Simulation summary

Cd2Zn2S3Te (P3m1) by r2SCAN → volume 24.5 Å³/atom
FeAuF6 (R-3, #148) by PBEsol (remark: doubtful: two programs disagree under PBEsol) → volume 14.7 Å³/atom
YZnSn2 (P4/nmm, #129), -0.5% biaxial strain parallel to (001) by r2SCAN → density of states within about 0.2 eV of the Fermi level 0.377 states/eV per atom, energy relative to the unstrained cell 0.396 meV/atom, mean in-plane stress, positive in tension -0.589 GPa
CaCl4 (P-1, #2) by r2SCAN (remark: doubtful) → electron effective mass 1.46 m_e
GdInO3 (R-3c, #167) by r2SCAN (remark: doubtful) → hole mass (harmonic mean over directions) 1.316 m_e
GaAlBP3 (Imm2, #44) by PBEsol → volume 17.1 Å³/atom
VAl2F4 (I4/mmm, #139) by MACE-MPA-0 (machine-learned potential) → volume 18.1 Å³/atom
Ba4Zn5Bi (C2/m, #12) by PET-MAD-S 1.6 (machine-learned potential) (remark: doubtful: the cell and its end members may not have kept one structure) → energy of mixing from Ba2Zn3 and Ba2Bi3 in the Immm structure -11.38 meV/atom